Simulation summary

CoPt3Se6 (R-3) / r2SCAN meta-GGA / bulk modulus: 68 GPa
Au3 Sn4 (C2/m, #12) / DFT (PBEsol) / bulk modulus: 84 GPa
B2 Ga2 In1 Sb5 (R3m, #160) / MACE-MPA-0 (machine-learned potential) / bulk modulus: 54 GPa
C1 Cr1 Mo1 (P3m1, #156) / DFT (PBEsol) / bulk modulus: 278 GPa
Hf6 In1 Pb1 (P-6m2, #187) / r2SCAN meta-GGA / bulk modulus: 115 GPa
Cu1 Lu2 O6 Sc1 (P-1, #2) / MACE-MPA-0+D3(BJ) (machine-learned potential) / bulk modulus: 173 GPa
Al3 Mo1 Ti2 (Cmmm, #65) / EAM (force field) / bulk modulus: 63 GPa
Cr1 Cs2 H6 Mg1 (P-3m1, #164) / DFT (PBEsol) / bulk modulus: 19 GPa
Ge2 Mn1 Sc2 (P4/mbm, #127) / DFT (PBEsol) (remark: not the ground state) / bulk modulus: 97 GPa
S1 Se1 Sr3 Te1 (P2/m, #10) / r2SCAN meta-GGA / bulk modulus: 43 GPa
Li4 S3 Se3 Si2 (P1, #1) / DFT (PBEsol) / bulk modulus: 35 GPa
Sc4InGaN2 (P-6m2) / DFT (PBEsol) / bulk modulus: 112 GPa
Nb2 Ni1 V1 (Ama2, #40) / r2SCAN meta-GGA / bulk modulus: 195 GPa
Fe1 Ni3 Pd1 (P-1, #2) / EAM (force field) / bulk modulus: 147 GPa
V2FePt6 (P-62m) / SevenNet-0 (machine-learned potential) (remark: not the ground state) / bulk modulus: 222 GPa
Cu2ZnPbS4 (Pmn21) / PET-OMAD-S (machine-learned potential) / bulk modulus: 68 GPa
Ba4 Ge1 O8 Si1 (Pm, #6) / MACE-MPA-0 (machine-learned potential) / bulk modulus: 32 GPa
Be3 Cd2 Mg1 Se6 (P1, #1) / SevenNet-l3i5 (machine-learned potential) / bulk modulus: 54 GPa
Ni4 Pd4 Pt1 (I4/mmm, #139) / PET-OMat-S (machine-learned potential) / bulk modulus: 182 GPa
Cs2 H1 K1 O8 Se2 (C2/m, #12) / MACE-MPA-0 (machine-learned potential) / bulk modulus: 17 GPa
O5 P1 Ta1 (P4/nmm, #129) / DFT (PBEsol) / bulk modulus: 148 GPa
O7 Pb1 Sr1 Ta2 (C2, #5) / SevenNet-l3i5 (machine-learned potential) / bulk modulus: 82 GPa
Al1 B1 Fe6 Ga1 (P-6, #174) / MACE-MPA-0 (machine-learned potential) / bulk modulus: 162 GPa
Nb3 Pt1 S8 (P-3m1, #164) / HSE06+D3(BJ) / bulk modulus: 53 GPa
As1 Cl1 Se1 (P3m1, #156) / rVV10 / bulk modulus: 33 GPa
CoB (Pnma) / r2SCAN meta-GGA / bulk modulus: 326 GPa
Ba1 P3 (C2/m, #12) / PET-OMat-S (machine-learned potential) / bulk modulus: 37 GPa
Sn6Te5 (C2/m) / PET-OMAD-S (machine-learned potential) / bulk modulus: 22 GPa
Ca4AsP7 (Cm) / MACE-MPA-0 (machine-learned potential) / bulk modulus: 47 GPa
Ir2 Tl1 U2 (P4/mbm, #127) / PET-OMat-S (machine-learned potential) / bulk modulus: 137 GPa
Ge1 Ni1 Ru3 Si2 Zr2 (Amm2, #38) / PET-OMat-S (machine-learned potential) / bulk modulus: 185 GPa
C1 N1 Nb1 Ti1 (C2/m, #12) / MACE-MPA-0 (machine-learned potential) / bulk modulus: 287 GPa